| Crystal | Symmetry | System | Functional | Result |
|---|---|---|---|---|
| Ca5Ge2P6 | Pbam | at 300 K | DFT-r2SCAN | median phonon group velocity (heat-carrying modes, minimum-κ direction) 2.2 km s⁻¹; median relaxation time τ of the heat carriers in the most thermally resistive direction 9.3 ps |
| β-GaSe | P63/mmc | at 300 K | r2SCAN+rVV10 | median phonon group velocity (heat-carrying modes, κ_max direction) 1.8 km s⁻¹; median lifetime of heat-carrying phonons along the direction of highest thermal conductivity 50 ps |